Relaxed structures from a DFT study of these cases:
- MoCl5 adsorbed on a full inhibitor layer of butanoic acid (bound by nPrCOOH → C4H7O2* + ½ H2; 5.6 per nm²) on bare TiN(100)
- the reaction MoCl5 → MoCl4* + Cl* at a full inhibitor layer of butanoic acid (bound by nPrCOOH → C4H7O2* + ½ H2; 5.6 per nm²) on bare TiN(100)
- the reaction [C4H7O2]* + MoCl5 → Cl* + [C4H7O2]MoCl4* at a full inhibitor layer of butanoic acid (bound by nPrCOOH → C4H7O2* + ½ H2; 5.6 per nm²) on bare TiN(100)
- MoCl5 adsorbed on a full inhibitor layer of butanoic acid (bound by nPrCOOH → C4H7O2* + ½ H2; 5.6 per nm²), less one molecule per cell, on bare TiN(100)
- the reaction MoCl5 → MoCl5* (between the inhibitors) at a full inhibitor layer of butanoic acid (bound by nPrCOOH → C4H7O2* + ½ H2; 5.6 per nm²), less one molecule per cell, on bare TiN(100)
- the reaction MoCl5 → MoCl4* + Cl* at a full inhibitor layer of butanoic acid (bound by nPrCOOH → C4H7O2* + ½ H2; 5.6 per nm²), less one molecule per cell, on bare TiN(100)
- the reaction [C4H7O2]* + MoCl5 → Cl* + [C4H7O2]MoCl4* at a full inhibitor layer of butanoic acid (bound by nPrCOOH → C4H7O2* + ½ H2; 5.6 per nm²), less one molecule per cell, on bare TiN(100)

They can include metastable forms and reference structures, such as a clean host or a free molecule. Learned potentials proposed many of the starting structures, and made any amorphous part.

A slab (C36Cl5H63MoN80O18Ti80, net moment 2.9 μB), relaxed in r2SCAN+rVV10 with the first 80 atoms held:
283
Lattice="13.3585 0 0 0 13.3585 0 0 0 30" pbc="T T F"
N 0 0 6
N 6.679 0 6
Ti 4.676 0.668 6
Ti 11.355 0.668 6
N 2.672 1.336 6
N 9.351 1.336 6
Ti 0.668 2.004 6
Ti 7.347 2.004 6
N 5.343 2.672 6
N 12.023 2.672 6
Ti 3.34 3.34 6
Ti 10.019 3.34 6
N 1.336 4.008 6
N 8.015 4.008 6
Ti 6.011 4.676 6
Ti 12.691 4.676 6
N 4.008 5.343 6
N 10.687 5.343 6
Ti 2.004 6.011 6
Ti 8.683 6.011 6
N 0 6.679 6
N 6.679 6.679 6
Ti 4.676 7.347 6
Ti 11.355 7.347 6
N 2.672 8.015 6
N 9.351 8.015 6
Ti 0.668 8.683 6
Ti 7.347 8.683 6
N 5.343 9.351 6
N 12.023 9.351 6
Ti 3.34 10.019 6
Ti 10.019 10.019 6
N 1.336 10.687 6
N 8.015 10.687 6
Ti 6.011 11.355 6
Ti 12.691 11.355 6
N 4.008 12.023 6
N 10.687 12.023 6
Ti 2.004 12.691 6
Ti 8.683 12.691 6
Ti 0 0 8.112
Ti 6.679 0 8.112
N 4.676 0.668 8.112
N 11.355 0.668 8.112
Ti 2.672 1.336 8.112
Ti 9.351 1.336 8.112
N 0.668 2.004 8.112
N 7.347 2.004 8.112
Ti 5.343 2.672 8.112
Ti 12.023 2.672 8.112
N 3.34 3.34 8.112
N 10.019 3.34 8.112
Ti 1.336 4.008 8.112
Ti 8.015 4.008 8.112
N 6.011 4.676 8.112
N 12.691 4.676 8.112
Ti 4.008 5.343 8.112
Ti 10.687 5.343 8.112
N 2.004 6.011 8.112
N 8.683 6.011 8.112
Ti 0 6.679 8.112
Ti 6.679 6.679 8.112
N 4.676 7.347 8.112
N 11.355 7.347 8.112
Ti 2.672 8.015 8.112
Ti 9.351 8.015 8.112
N 0.668 8.683 8.112
N 7.347 8.683 8.112
Ti 5.343 9.351 8.112
Ti 12.023 9.351 8.112
N 3.34 10.019 8.112
N 10.019 10.019 8.112
Ti 1.336 10.687 8.112
Ti 8.015 10.687 8.112
N 6.011 11.355 8.112
N 12.691 11.355 8.112
Ti 4.008 12.023 8.112
Ti 10.687 12.023 8.112
N 2.004 12.691 8.112
N 8.683 12.691 8.112
Ti 4.669 0.66 10.233
Ti 11.36 0.675 10.22
Ti 0.675 1.998 10.236
Ti 7.341 1.991 10.213
N 5.343 2.669 10.246
Ti 3.337 3.336 10.219
Ti 10.018 3.339 10.213
Ti 6.013 4.675 10.226
Ti 12.702 4.685 10.22
Ti 2.006 6.025 10.229
Ti 8.686 6.006 10.221
Ti 4.68 7.338 10.22
Ti 11.353 7.345 10.218
Ti 0.671 8.69 10.232
Ti 7.347 8.678 10.215
N 5.342 9.348 10.247
Ti 3.334 10.022 10.228
Ti 10.017 10.014 10.217
N 8.014 10.686 10.247
Ti 6.006 11.357 10.222
Ti 12.694 11.362 10.228
N 10.687 12.024 10.244
Ti 1.995 12.699 10.249
Ti 8.684 12.693 10.21
N 13.357 0.004 10.279
N 2.671 1.335 10.279
N 9.35 1.337 10.253
N 12.03 2.677 10.255
N 1.338 4.011 10.257
N 8.013 4.002 10.253
N 4.008 5.341 10.26
N 10.691 5.341 10.254
N 0.002 6.689 10.264
N 6.683 6.674 10.261
N 2.676 8.019 10.262
N 9.349 8.012 10.256
N 12.022 9.352 10.254
N 1.334 10.694 10.266
N 3.999 12.023 10.262
N 6.677 13.351 10.264
N 3.343 3.347 12.236
N 10.021 3.339 12.238
N 4.693 0.639 12.281
N 11.333 0.708 12.274
N 7.326 1.977 12.277
N 12.722 4.702 12.274
N 8.699 5.973 12.282
N 1.995 6.057 12.298
N 4.697 7.31 12.275
N 11.328 7.326 12.262
N 0.687 8.694 12.301
N 7.341 8.698 12.28
N 3.332 10.03 12.281
N 10.009 10.015 12.331
N 5.993 11.337 12.28
N 12.681 11.339 12.278
N 8.705 12.705 12.268
Ti 13.343 0.013 12.438
Ti 9.344 1.348 12.371
Ti 2.678 1.352 12.435
N 0.674 2.01 12.366
Ti 5.359 2.664 12.352
Ti 12.023 2.677 12.362
Ti 1.333 4.031 12.369
Ti 8.011 3.995 12.371
N 6.014 4.668 12.354
Ti 4.011 5.335 12.381
Ti 10.693 5.33 12.368
Ti 0.012 6.723 12.401
Ti 6.687 6.662 12.383
Ti 2.697 8.028 12.392
Ti 9.336 8.011 12.379
Ti 5.358 9.351 12.352
Ti 12.001 9.353 12.366
Ti 1.321 10.687 12.372
Ti 8.024 10.679 12.361
Ti 3.987 12.016 12.367
Ti 10.676 12.026 12.352
N 1.987 12.71 12.361
Ti 6.69 13.328 12.405
O 5.16 2.477 14.318
O 11.948 3.038 14.347
O 1.622 4.233 14.344
O 11.98 8.978 14.323
O 5.137 9.121 14.307
O 7.864 10.95 14.322
O 10.909 12.18 14.301
O 3.123 1.572 14.391
O 9.198 1.688 14.377
O 8.19 3.69 14.362
O 10.94 5.037 14.381
O 3.666 5.158 14.388
O 7.064 6.762 14.395
O 13.11 7.048 14.419
O 9.067 7.77 14.363
O 3.116 8.154 14.392
O 6.906 12.967 14.403
O 12.876 13.23 14.39
Cl 4.025 11.982 14.85
C 4.212 1.915 14.947
C 11.636 4.119 14.922
C 4.148 8.637 14.94
Cl 1.082 10.575 14.862
C 11.896 12.652 14.95
C 8.754 2.722 14.957
C 2.637 4.693 14.955
C 8.138 7.13 14.951
C 12.401 7.962 14.95
C 7.307 11.894 14.957
H 12.934 5.12 16.157
H 6.531 1.347 16.345
C 12.166 4.352 16.305
H 9.269 6.073 16.315
H 6.95 9.561 16.274
H 10.611 10.746 16.348
C 4.428 1.656 16.403
H 0.221 2.755 16.369
C 8.953 2.878 16.439
C 8.405 6.749 16.379
H 11.248 6.983 16.36
C 11.951 7.823 16.374
C 4.279 8.656 16.43
C 7.092 11.687 16.427
C 11.873 12.456 16.428
H 9.721 3.652 16.543
C 2.559 4.656 16.451
H 6.918 5.222 16.528
H 4.196 0.607 16.586
H 6.075 3.008 16.613
H 11.381 8.717 16.632
H 6.041 11.909 16.633
H 10.191 1.158 16.687
H 2.151 3.675 16.714
H 1.772 5.368 16.726
H 5.091 7.957 16.662
H 4.675 9.638 16.708
H 8.536 10.126 16.718
Mo 2.348 11.645 16.701
H 12.789 11.923 16.69
H 9.754 12.228 16.655
H 8.05 3.328 16.849
H 2.618 7.376 16.848
H 11.992 0.068 16.918
Cl 1.49 0.411 16.861
C 5.825 1.981 16.889
H 4.624 4.284 16.88
H 11.394 4.834 16.914
H 8.768 7.638 16.904
C 7.471 10.289 16.902
C 10.662 11.681 16.914
H 3.66 2.19 16.97
H 12.024 2.324 16.995
C 12.759 3.132 16.982
H 4.176 5.957 16.998
H 2.248 9.055 16.982
H 7.652 12.457 16.969
C 7.275 6.067 17.124
H 0.305 6.735 17.099
H 8.537 0.92 17.192
C 9.361 1.637 17.206
C 3.83 4.948 17.222
H 6.427 6.751 17.212
C 3.028 8.32 17.209
C 13.038 7.574 17.411
H 0.323 8.452 17.463
Cl 4.048 11.934 18.304
C 5.953 1.777 18.39
C 13.226 3.433 18.399
H 0.596 4.246 18.418
C 7.14 10.055 18.369
Cl 0.917 10.813 18.382
C 10.714 11.397 18.407
H 8.594 4.983 18.469
C 7.709 5.623 18.514
H 6.065 10.096 18.549
C 9.743 1.965 18.643
H 5.771 0.736 18.661
H 6.944 2.056 18.749
H 10.585 2.658 18.675
C 3.593 4.774 18.716
C 3.281 8.285 18.706
H 7.504 9.08 18.703
H 9.834 10.841 18.734
H 11.602 10.817 18.662
H 0.333 2.554 18.849
H 11.769 6.443 18.768
C 12.436 7.311 18.783
H 5.224 2.384 18.931
H 3.27 3.755 18.945
H 12.396 3.739 19.04
H 6.921 5.062 19.019
H 4.066 7.564 18.952
H 7.597 10.815 19.008
H 10.761 12.321 18.988
H 2.812 5.452 19.069
H 7.962 6.482 19.141
H 11.855 8.173 19.119
H 3.594 9.265 19.069
H 10.031 1.07 19.194
H 8.917 2.434 19.182
H 4.494 4.979 19.295
H 2.378 8.009 19.252
H 13.211 7.125 19.528

A slab (C36Cl5H63MoN80O18Ti80, net moment 2.4 μB), relaxed in r2SCAN+rVV10 with the first 80 atoms held:
283
Lattice="13.3585 0 0 0 13.3585 0 0 0 30" pbc="T T F"
N 0 0 6
N 6.679 0 6
Ti 4.676 0.668 6
Ti 11.355 0.668 6
N 2.672 1.336 6
N 9.351 1.336 6
Ti 0.668 2.004 6
Ti 7.347 2.004 6
N 5.343 2.672 6
N 12.023 2.672 6
Ti 3.34 3.34 6
Ti 10.019 3.34 6
N 1.336 4.008 6
N 8.015 4.008 6
Ti 6.011 4.676 6
Ti 12.691 4.676 6
N 4.008 5.343 6
N 10.687 5.343 6
Ti 2.004 6.011 6
Ti 8.683 6.011 6
N 0 6.679 6
N 6.679 6.679 6
Ti 4.676 7.347 6
Ti 11.355 7.347 6
N 2.672 8.015 6
N 9.351 8.015 6
Ti 0.668 8.683 6
Ti 7.347 8.683 6
N 5.343 9.351 6
N 12.023 9.351 6
Ti 3.34 10.019 6
Ti 10.019 10.019 6
N 1.336 10.687 6
N 8.015 10.687 6
Ti 6.011 11.355 6
Ti 12.691 11.355 6
N 4.008 12.023 6
N 10.687 12.023 6
Ti 2.004 12.691 6
Ti 8.683 12.691 6
Ti 0 0 8.112
Ti 6.679 0 8.112
N 4.676 0.668 8.112
N 11.355 0.668 8.112
Ti 2.672 1.336 8.112
Ti 9.351 1.336 8.112
N 0.668 2.004 8.112
N 7.347 2.004 8.112
Ti 5.343 2.672 8.112
Ti 12.023 2.672 8.112
N 3.34 3.34 8.112
N 10.019 3.34 8.112
Ti 1.336 4.008 8.112
Ti 8.015 4.008 8.112
N 6.011 4.676 8.112
N 12.691 4.676 8.112
Ti 4.008 5.343 8.112
Ti 10.687 5.343 8.112
N 2.004 6.011 8.112
N 8.683 6.011 8.112
Ti 0 6.679 8.112
Ti 6.679 6.679 8.112
N 4.676 7.347 8.112
N 11.355 7.347 8.112
Ti 2.672 8.015 8.112
Ti 9.351 8.015 8.112
N 0.668 8.683 8.112
N 7.347 8.683 8.112
Ti 5.343 9.351 8.112
Ti 12.023 9.351 8.112
N 3.34 10.019 8.112
N 10.019 10.019 8.112
Ti 1.336 10.687 8.112
Ti 8.015 10.687 8.112
N 6.011 11.355 8.112
N 12.691 11.355 8.112
Ti 4.008 12.023 8.112
Ti 10.687 12.023 8.112
N 2.004 12.691 8.112
N 8.683 12.691 8.112
Ti 4.672 0.656 10.231
Ti 11.356 0.675 10.222
Ti 0.668 2.004 10.229
Ti 7.335 1.992 10.222
Ti 3.341 3.337 10.222
Ti 10.018 3.339 10.218
Ti 6.01 4.672 10.233
Ti 12.699 4.692 10.224
Ti 2.006 6.023 10.227
Ti 8.687 6.004 10.228
Ti 4.681 7.334 10.22
Ti 11.349 7.349 10.227
Ti 0.666 8.668 10.22
Ti 7.346 8.682 10.225
N 5.35 9.345 10.249
Ti 3.363 10.019 10.205
Ti 10.019 10.014 10.229
N 1.335 10.691 10.233
Ti 6.005 11.358 10.221
Ti 12.67 11.364 10.218
Ti 2.007 12.716 10.217
Ti 8.693 12.689 10.223
N 13.356 0.004 10.263
N 2.671 1.342 10.264
N 9.347 1.336 10.255
N 5.341 2.667 10.261
N 12.027 2.678 10.253
N 1.337 4.012 10.255
N 8.011 4.001 10.257
N 4.008 5.34 10.26
N 10.69 5.343 10.26
N -0.001 6.685 10.263
N 6.684 6.673 10.263
N 2.678 8.018 10.256
N 9.348 8.013 10.262
N 12.022 9.353 10.254
N 8.016 10.686 10.257
N 4.003 12.024 10.257
N 10.684 12.024 10.253
N 6.68 13.351 10.264
N 3.339 3.348 12.238
N 10.02 3.339 12.244
N 3.331 10.029 12.245
Ti 1.336 10.691 12.207
N 4.681 0.629 12.286
N 11.345 0.702 12.292
N 7.315 1.977 12.288
N 12.721 4.701 12.279
N 8.7 5.973 12.29
N 1.994 6.063 12.296
N 4.69 7.313 12.285
N 11.334 7.339 12.288
N 0.702 8.709 12.3
N 7.341 8.7 12.29
N 5.984 11.337 12.277
N 12.708 11.332 12.288
N 1.981 12.703 12.306
N 8.708 12.704 12.29
Ti 13.353 0.007 12.401
Ti 2.654 1.343 12.393
Ti 9.345 1.344 12.365
N 0.67 2.009 12.36
Ti 5.341 2.66 12.381
Ti 12.03 2.67 12.36
Ti 1.33 4.03 12.363
Ti 8.004 3.994 12.373
N 6.008 4.663 12.369
Ti 4.01 5.34 12.379
Ti 10.696 5.324 12.376
Ti 0.014 6.73 12.393
Ti 6.687 6.663 12.382
Ti 2.691 8.03 12.381
Ti 9.343 8.014 12.385
Ti 5.351 9.348 12.358
Ti 12.02 9.36 12.368
N 10.017 10.018 12.354
Ti 8.031 10.683 12.371
Ti 3.988 12.015 12.435
Ti 10.694 12.032 12.37
Ti 6.68 13.331 12.394
O 1.606 4.248 14.35
O 5.096 9.132 14.328
O 7.817 10.956 14.347
O 2.994 1.555 14.367
O 9.181 1.676 14.363
O 5.056 2.426 14.373
O 11.954 3.01 14.355
O 8.179 3.684 14.374
O 10.95 5.013 14.402
O 3.642 5.195 14.388
O 7.061 6.772 14.387
O 13.114 7.049 14.435
O 9.071 7.771 14.38
O 3.025 8.275 14.388
O 12.142 9.07 14.366
O 11.004 12.179 14.354
O 6.828 12.965 14.401
O 13.035 13.128 14.393
Cl 3.721 11.88 14.743
C 11.632 4.084 14.937
C 4.056 8.755 14.948
C 4.07 1.878 14.954
C 8.72 2.695 14.954
C 2.602 4.753 14.953
C 8.131 7.136 14.954
C 12.436 7.985 14.958
C 7.22 11.892 14.955
C 12.051 12.558 14.957
H 12.89 5.08 16.239
C 12.135 4.29 16.339
H 11.31 6.859 16.295
C 11.871 7.796 16.339
H 6.278 1.24 16.392
C 4.173 1.566 16.417
H 0.213 2.704 16.406
C 8.861 2.777 16.448
C 2.494 4.813 16.447
H 6.898 5.197 16.45
H 9.238 6.093 16.359
C 8.359 6.751 16.389
C 4.096 8.894 16.441
H 6.9 9.555 16.361
H 10.732 10.681 16.377
C 6.935 11.691 16.417
C 12.148 12.272 16.427
H 3.848 0.527 16.52
H 11.157 8.599 16.522
H 5.855 11.842 16.537
H 10.211 1.126 16.599
H 9.566 3.595 16.639
H 4.488 9.894 16.647
H 13.057 11.673 16.562
H 1.715 5.556 16.659
H 2.07 3.86 16.774
H 2.351 7.721 16.839
H 4.866 8.198 16.797
H 2.079 9.449 16.838
H 8.451 10.224 16.804
H 3.411 2.15 16.946
H 7.909 3.124 16.855
H 4.564 4.475 16.885
H 11.334 4.73 16.944
H 4.092 6.149 16.93
H 8.678 7.645 16.935
H 10.053 12.197 16.896
H 12.365 13.212 16.948
H 8.557 0.736 16.981
C 5.552 1.769 17.017
H 11.999 2.253 16.999
H 5.821 2.828 16.966
C 12.732 3.064 17.008
C 7.374 10.338 16.959
C 10.934 11.558 16.998
H 7.403 12.509 16.975
C 9.326 1.5 17.12
C 7.202 6.044 17.07
H 6.338 6.713 17.107
C 3.763 5.146 17.205
H 0.292 6.982 17.244
C 2.781 8.673 17.156
C 12.888 7.73 17.476
H 0.051 8.688 17.55
Cl 2.189 12.217 17.928
C 13.162 3.36 18.438
C 7.025 10.18 18.431
C 11.137 11.156 18.45
H 5.383 0.206 18.511
C 5.615 1.272 18.453
H 0.522 4.183 18.477
H 8.465 4.964 18.469
C 7.569 5.591 18.476
C 9.615 1.696 18.6
H 5.949 10.269 18.6
H 11.999 10.494 18.56
H 10.421 2.418 18.75
C 3.542 5.04 18.708
C 2.962 8.709 18.665
H 11.738 6.416 18.764
C 12.217 7.398 18.8
H 7.341 9.206 18.813
H 10.259 10.638 18.846
H 6.607 1.417 18.886
H 0.268 2.491 18.906
H 6.765 5.009 18.931
H 3.295 4.015 19
H 2.715 5.679 19.028
H 3.618 7.902 19.001
H 11.449 8.135 19.046
H 3.424 9.648 18.979
H 7.509 10.948 19.04
H 9.918 0.76 19.073
H 4.896 1.794 19.091
H 8.739 2.07 19.133
H 12.309 3.655 19.056
H 7.774 6.443 19.129
H 11.326 12.024 19.085
H 2.011 8.615 19.192
H 4.427 5.343 19.269
H 12.939 7.387 19.618
Mo 2.378 12.332 20.186
Cl 2.22 1.158 20.779
Cl 0.627 11.035 20.85
Cl 4.482 11.827 20.898

A slab (C36Cl5H63MoN80O18Ti80, net moment 2.4 μB), relaxed in r2SCAN+rVV10 with the first 80 atoms held:
283
Lattice="13.3585 0 0 0 13.3585 0 0 0 30" pbc="T T F"
N 0 0 6
N 6.679 0 6
Ti 4.676 0.668 6
Ti 11.355 0.668 6
N 2.672 1.336 6
N 9.351 1.336 6
Ti 0.668 2.004 6
Ti 7.347 2.004 6
N 5.343 2.672 6
N 12.023 2.672 6
Ti 3.34 3.34 6
Ti 10.019 3.34 6
N 1.336 4.008 6
N 8.015 4.008 6
Ti 6.011 4.676 6
Ti 12.691 4.676 6
N 4.008 5.343 6
N 10.687 5.343 6
Ti 2.004 6.011 6
Ti 8.683 6.011 6
N 0 6.679 6
N 6.679 6.679 6
Ti 4.676 7.347 6
Ti 11.355 7.347 6
N 2.672 8.015 6
N 9.351 8.015 6
Ti 0.668 8.683 6
Ti 7.347 8.683 6
N 5.343 9.351 6
N 12.023 9.351 6
Ti 3.34 10.019 6
Ti 10.019 10.019 6
N 1.336 10.687 6
N 8.015 10.687 6
Ti 6.011 11.355 6
Ti 12.691 11.355 6
N 4.008 12.023 6
N 10.687 12.023 6
Ti 2.004 12.691 6
Ti 8.683 12.691 6
Ti 0 0 8.112
Ti 6.679 0 8.112
N 4.676 0.668 8.112
N 11.355 0.668 8.112
Ti 2.672 1.336 8.112
Ti 9.351 1.336 8.112
N 0.668 2.004 8.112
N 7.347 2.004 8.112
Ti 5.343 2.672 8.112
Ti 12.023 2.672 8.112
N 3.34 3.34 8.112
N 10.019 3.34 8.112
Ti 1.336 4.008 8.112
Ti 8.015 4.008 8.112
N 6.011 4.676 8.112
N 12.691 4.676 8.112
Ti 4.008 5.343 8.112
Ti 10.687 5.343 8.112
N 2.004 6.011 8.112
N 8.683 6.011 8.112
Ti 0 6.679 8.112
Ti 6.679 6.679 8.112
N 4.676 7.347 8.112
N 11.355 7.347 8.112
Ti 2.672 8.015 8.112
Ti 9.351 8.015 8.112
N 0.668 8.683 8.112
N 7.347 8.683 8.112
Ti 5.343 9.351 8.112
Ti 12.023 9.351 8.112
N 3.34 10.019 8.112
N 10.019 10.019 8.112
Ti 1.336 10.687 8.112
Ti 8.015 10.687 8.112
N 6.011 11.355 8.112
N 12.691 11.355 8.112
Ti 4.008 12.023 8.112
Ti 10.687 12.023 8.112
N 2.004 12.691 8.112
N 8.683 12.691 8.112
Ti 4.672 0.657 10.232
Ti 11.357 0.674 10.222
Ti 0.668 2.004 10.23
Ti 7.335 1.993 10.223
Ti 3.341 3.336 10.222
Ti 10.017 3.339 10.218
Ti 6.011 4.671 10.235
Ti 12.698 4.692 10.224
Ti 2.006 6.022 10.227
Ti 8.686 6.005 10.229
Ti 4.681 7.334 10.221
Ti 11.349 7.35 10.227
Ti 0.665 8.668 10.219
Ti 7.347 8.68 10.225
N 5.35 9.345 10.249
Ti 3.363 10.019 10.205
Ti 10.019 10.014 10.23
N 1.336 10.691 10.233
Ti 6.006 11.359 10.221
Ti 12.67 11.365 10.218
Ti 2.007 12.716 10.217
Ti 8.692 12.689 10.224
N 13.356 0.004 10.263
N 2.671 1.342 10.264
N 9.347 1.336 10.255
N 5.341 2.667 10.262
N 12.027 2.678 10.253
N 1.337 4.012 10.255
N 8.011 4.001 10.257
N 4.008 5.34 10.26
N 10.69 5.342 10.26
N -0.001 6.685 10.262
N 6.684 6.673 10.264
N 2.678 8.018 10.255
N 9.348 8.013 10.262
N 12.023 9.353 10.255
N 8.016 10.686 10.257
N 4.003 12.024 10.257
N 10.684 12.024 10.254
N 6.68 13.351 10.265
N 3.339 3.348 12.24
N 10.02 3.339 12.244
N 3.331 10.029 12.245
Ti 1.338 10.691 12.207
N 4.681 0.63 12.288
N 11.345 0.701 12.292
N 7.316 1.977 12.29
N 12.72 4.701 12.279
N 8.7 5.973 12.29
N 1.994 6.061 12.295
N 4.69 7.314 12.286
N 11.335 7.339 12.288
N 0.702 8.71 12.299
N 7.34 8.699 12.29
N 5.984 11.337 12.277
N 12.708 11.333 12.288
N 1.981 12.702 12.305
N 8.708 12.704 12.291
Ti 13.353 0.005 12.401
Ti 2.657 1.345 12.395
Ti 9.344 1.344 12.367
N 0.67 2.01 12.358
Ti 5.34 2.659 12.384
Ti 12.028 2.671 12.36
Ti 1.33 4.031 12.364
Ti 8.006 3.993 12.374
N 6.008 4.663 12.369
Ti 4.008 5.339 12.381
Ti 10.697 5.325 12.376
Ti 0.013 6.729 12.393
Ti 6.687 6.664 12.384
Ti 2.691 8.031 12.38
Ti 9.343 8.013 12.386
Ti 5.35 9.347 12.36
Ti 12.023 9.36 12.368
N 10.017 10.018 12.353
Ti 8.03 10.683 12.371
Ti 3.987 12.014 12.433
Ti 10.693 12.033 12.372
Ti 6.68 13.329 12.396
O 5.093 9.13 14.331
O 7.819 10.953 14.347
O 2.994 1.556 14.367
O 9.181 1.676 14.364
O 5.057 2.422 14.383
O 11.953 3.01 14.354
O 8.18 3.684 14.374
O 1.602 4.249 14.35
O 10.95 5.014 14.402
O 3.639 5.194 14.389
O 7.063 6.771 14.392
O 13.117 7.048 14.433
O 9.071 7.773 14.379
O 3.022 8.272 14.385
O 12.145 9.068 14.366
O 11.006 12.177 14.359
O 6.828 12.96 14.403
O 13.035 13.13 14.392
Cl 3.716 11.875 14.743
C 11.631 4.083 14.937
C 4.053 8.747 14.949
C 4.07 1.872 14.959
C 8.719 2.694 14.955
C 2.601 4.747 14.955
C 8.133 7.137 14.955
C 12.438 7.982 14.957
C 7.22 11.886 14.956
C 12.052 12.559 14.96
H 12.897 5.063 16.244
C 12.131 4.284 16.341
H 11.302 6.853 16.278
C 11.866 7.787 16.334
H 6.268 1.213 16.393
C 4.164 1.546 16.419
H 0.186 2.677 16.407
C 8.852 2.774 16.45
H 9.245 6.093 16.353
C 8.369 6.755 16.39
C 4.092 8.87 16.442
H 6.902 9.543 16.354
H 10.746 10.682 16.397
C 6.931 11.679 16.416
C 12.155 12.28 16.431
H 3.824 0.51 16.507
C 2.504 4.785 16.451
H 6.903 5.206 16.474
H 11.152 8.591 16.517
H 5.849 11.824 16.531
H 10.185 1.111 16.617
H 9.566 3.583 16.646
H 13.067 11.685 16.564
H 1.735 5.533 16.684
H 4.461 9.876 16.661
H 7.901 3.133 16.849
H 2.071 3.831 16.763
H 4.581 4.435 16.83
H 2.372 7.655 16.812
H 4.878 8.187 16.788
H 8.45 10.216 16.805
H 11.334 4.733 16.944
H 8.698 7.648 16.931
H 2.064 9.375 16.855
H 10.063 12.197 16.913
H 12.369 13.224 16.945
H 8.522 0.735 16.969
C 5.54 1.717 17.035
H 3.406 2.132 16.952
H 11.963 2.249 16.995
H 5.816 2.776 17.036
C 12.709 3.047 17.008
H 4.107 6.103 16.972
C 7.372 10.327 16.956
C 10.948 11.563 17.012
H 7.391 12.497 16.979
C 9.295 1.491 17.124
C 7.22 6.054 17.087
H 6.358 6.725 17.138
C 3.786 5.086 17.201
H 0.276 6.961 17.249
C 2.783 8.607 17.154
C 12.872 7.709 17.479
H 0.037 8.665 17.569
Cl 2.187 12.136 17.934
C 5.588 1.155 18.448
C 13.141 3.332 18.44
C 7.018 10.164 18.426
H 5.331 0.093 18.455
H 0.522 4.136 18.484
H 8.502 4.97 18.465
C 7.611 5.604 18.488
C 11.162 11.169 18.465
C 9.559 1.68 18.61
H 5.941 10.254 18.592
H 12.026 10.509 18.573
C 3.595 4.901 18.7
H 11.697 6.391 18.739
C 2.962 8.605 18.664
H 10.381 2.38 18.776
C 12.184 7.368 18.793
H 7.331 9.189 18.807
H 6.58 1.256 18.892
H 0.225 2.451 18.908
H 3.344 3.864 18.942
H 10.289 10.654 18.871
H 6.813 5.03 18.963
H 3.656 7.82 18.976
H 11.417 8.108 19.037
H 3.377 9.556 19.008
H 7.501 10.93 19.04
H 9.825 0.737 19.09
H 4.877 1.662 19.106
H 8.682 2.08 19.123
H 12.294 3.645 19.056
H 2.781 5.529 19.073
H 7.836 6.457 19.132
H 11.355 12.043 19.093
H 2.016 8.449 19.186
H 4.494 5.165 19.258
H 12.895 7.344 19.62
Mo 2.359 12.327 20.187
Cl 2.236 1.172 20.735
Cl 0.662 10.974 20.876
Cl 4.448 11.799 20.904
